According to r2SCAN+rVV10, a (10-17)-oriented CaAl2As2 surface [R-3m, #166] has a specific surface energy of 0.92 J/m^2.

According to r2SCAN+rVV10, the (10-14) surface of PbTi(BO3)2 [R-3] has a specific surface energy of 0.76 J/m^2.